Calculated properties

r2SCAN meta-GGA predicts that SbAsO3 (space group No. 14) has a magnetic moment of 0.0 μ_B/atom.
r2SCAN+U gives GaCrV2O6 (space group No. 146) an enthalpy of formation of -2.4 eV per atom.